compound & space group & method & calculated energy gap [eV] \\
\hline
rhombohedral La2Al3I15 & R32, #155 & r²SCAN & 2.59 \\